DFT results

[GGA-PBEsol] CsCl-type InLa, geometry optimized at the r²SCAN level (remark: the lattice has imaginary phonons at 295 K in one or more functionals): ballistic conductance per area (across the (001) plane) = 0.251 ×10¹⁵ S/m², ballistic conductance per area (across the (110) plane) = 0.254 ×10¹⁵ S/m², ballistic conductance per area (across the (111) plane) = 0.249 ×10¹⁵ S/m²
[LAK] Ti2InN in P63/mmc, r2SCAN structure: ballistic conductance per area (across the (0001) plane) = 0.482 ×10¹⁵ S/m², ballistic conductance per area (across the (10-10) plane) = 0.448 ×10¹⁵ S/m², ballistic conductance per area (across the (11-20) plane) = 0.450 ×10¹⁵ S/m², ballistic conductance per area (across the (10-11) plane) = 0.457 ×10¹⁵ S/m²
[LAK] Pt₂YSi₂ in P4/nmm, tetragonal, geometry optimized at the r²SCAN level: ballistic conductance per area (across the (001) plane) = 0.437 ×10¹⁵ S/m², ballistic conductance per area (across the (100) plane) = 0.692 ×10¹⁵ S/m², ballistic conductance per area (across the (110) plane) = 0.679 ×10¹⁵ S/m², ballistic conductance per area (across the (101) plane) = 0.662 ×10¹⁵ S/m², ballistic conductance per area (across the (111) plane) = 0.662 ×10¹⁵ S/m²
[GGA-PBEsol] GaCu₂Sr in R3̄m, rhombohedral, geometry optimized at the r²SCAN level: ballistic conductance per area (across the (0001) plane) = 0.279 ×10¹⁵ S/m², ballistic conductance per area (across the (10-10) plane) = 0.729 ×10¹⁵ S/m², ballistic conductance per area (across the (11-20) plane) = 0.715 ×10¹⁵ S/m², ballistic conductance per area (across the (10-11) plane) = 0.717 ×10¹⁵ S/m²
[r2SCAN + SOC] Pd2B in Pnnm (remark: not checked against measurements): ballistic conductance per area (across the (001) plane) = 0.430 ×10¹⁵ S/m², ballistic conductance per area (across the (100) plane) = 0.577 ×10¹⁵ S/m², ballistic conductance per area (across the (010) plane) = 0.851 ×10¹⁵ S/m², ballistic conductance per area (across the (110) plane) = 0.691 ×10¹⁵ S/m², ballistic conductance per area (across the (101) plane) = 0.517 ×10¹⁵ S/m², ballistic conductance per area (across the (011) plane) = 0.544 ×10¹⁵ S/m²
[r2SCAN + SOC] delta′-LiAl₃ (remark: not checked against measurements): ballistic conductance per area (across the (001) plane) = 0.917 ×10¹⁵ S/m², ballistic conductance per area (across the (110) plane) = 0.925 ×10¹⁵ S/m², ballistic conductance per area (across the (111) plane) = 0.901 ×10¹⁵ S/m², ballistic conductance per area (mean over all planes) = 0.919 ×10¹⁵ S/m²
[HSE] SnCaLi in P6̄m2, hexagonal, geometry optimized at the r²SCAN level: ballistic conductance per area (across the (0001) plane) = 0.182 ×10¹⁵ S/m², ballistic conductance per area (across the (10-10) plane) = 0.222 ×10¹⁵ S/m², ballistic conductance per area (across the (11-20) plane) = 0.227 ×10¹⁵ S/m², ballistic conductance per area (across the (10-11) plane) = 0.223 ×10¹⁵ S/m²
[GGA-PBEsol] Al₂CaGe₂ in P3̄m1, trigonal, geometry optimized at the r²SCAN level: ballistic conductance per area (across the (0001) plane) = 0.0764 ×10¹⁵ S/m², ballistic conductance per area (across the (10-10) plane) = 0.120 ×10¹⁵ S/m², ballistic conductance per area (across the (11-20) plane) = 0.122 ×10¹⁵ S/m², ballistic conductance per area (across the (10-11) plane) = 0.113 ×10¹⁵ S/m²
[r2SCAN + SOC] AgPd₅P in P4/mmm, tetragonal, geometry optimized at the r²SCAN level: ballistic conductance per area (across the (001) plane) = 0.572 ×10¹⁵ S/m², ballistic conductance per area (across the (100) plane) = 0.546 ×10¹⁵ S/m², ballistic conductance per area (across the (110) plane) = 0.581 ×10¹⁵ S/m², ballistic conductance per area (across the (101) plane) = 0.565 ×10¹⁵ S/m², ballistic conductance per area (across the (111) plane) = 0.575 ×10¹⁵ S/m²
[LAK] alpha-hafnium diantimonide, DFT-r2SCAN optimised structure, c0 < a0 < b0: ballistic conductance per area (across the (111) plane) = 0.0922 ×10¹⁵ S/m²
[GGA-PBEsol] D022 niobium trialuminide, geometry optimized at the r²SCAN level: ballistic conductance per area (across the (001) plane) = 0.111 ×10¹⁵ S/m², ballistic conductance per area (across the (100) plane) = 0.0954 ×10¹⁵ S/m², ballistic conductance per area (across the (110) plane) = 0.0935 ×10¹⁵ S/m², ballistic conductance per area (across the (101) plane) = 0.104 ×10¹⁵ S/m², ballistic conductance per area (across the (111) plane) = 0.0997 ×10¹⁵ S/m²
[r2SCAN + SOC] HfRuSi in Ima2, r2SCAN structure, axes c < a < b: ballistic conductance per area (across the (001) plane) = 0.145 ×10¹⁵ S/m², ballistic conductance per area (across the (100) plane) = 0.389 ×10¹⁵ S/m², ballistic conductance per area (across the (010) plane) = 0.116 ×10¹⁵ S/m², ballistic conductance per area (across the (110) plane) = 0.343 ×10¹⁵ S/m², ballistic conductance per area (across the (101) plane) = 0.292 ×10¹⁵ S/m², ballistic conductance per area (across the (011) plane) = 0.147 ×10¹⁵ S/m²
[GGA-PBEsol] Sc9Ni5Ge8 in Immm, r2SCAN structure, axes a < b < c: ballistic conductance per area (across the (001) plane) = 0.153 ×10¹⁵ S/m², ballistic conductance per area (across the (100) plane) = 0.415 ×10¹⁵ S/m², ballistic conductance per area (across the (010) plane) = 0.235 ×10¹⁵ S/m², ballistic conductance per area (across the (110) plane) = 0.391 ×10¹⁵ S/m², ballistic conductance per area (across the (101) plane) = 0.409 ×10¹⁵ S/m², ballistic conductance per area (across the (011) plane) = 0.229 ×10¹⁵ S/m²
[r2SCAN + SOC] Pt₃Sb in I4/mmm, tetragonal, geometry optimized at the r²SCAN level: ballistic conductance per area (across the (001) plane) = 0.0703 ×10¹⁵ S/m², ballistic conductance per area (across the (100) plane) = 0.145 ×10¹⁵ S/m², ballistic conductance per area (across the (110) plane) = 0.157 ×10¹⁵ S/m², ballistic conductance per area (across the (101) plane) = 0.143 ×10¹⁵ S/m², ballistic conductance per area (across the (111) plane) = 0.155 ×10¹⁵ S/m²
[r²SCAN] Ni2HfSb in P63/mmc, r2SCAN structure: ballistic conductance per area (across the (0001) plane) = 0.326 ×10¹⁵ S/m², ballistic conductance per area (across the (10-10) plane) = 0.567 ×10¹⁵ S/m², ballistic conductance per area (across the (11-20) plane) = 0.569 ×10¹⁵ S/m², ballistic conductance per area (across the (10-11) plane) = 0.535 ×10¹⁵ S/m²
[r²SCAN] L12 LuAl₃, geometry optimized at the r²SCAN level: ballistic conductance per area (across the (001) plane) = 0.574 ×10¹⁵ S/m², ballistic conductance per area (across the (110) plane) = 0.569 ×10¹⁵ S/m², ballistic conductance per area (across the (111) plane) = 0.544 ×10¹⁵ S/m²